Within r2SCAN+rVV10, the reaction Si-O + NH3 → Si-NH2 + H-O of one molecule with one Si-O bond in Si27C18O45H54 supercell representing low-k OSG (SiCOH) with 2 terminal methyls per 3 Si (attack at the Si of one SiO4 unit, 1.61 Å bond taken as typical, leaving O shared by 2 Si with a bridging angle of 145°) (remark: the glass is a bond-switching model) is found to have a ZPVE contribution to the reactant-complex energy (w.r.t. the infinitely separated molecule and glass) of 0.05 eV, a ZPE of the transition state minus that of the free gas and the empty glass of 0.00 eV and a ZPE correction to ΔE_rxn (relative to the separated gas molecule and glass) of 0.08 eV.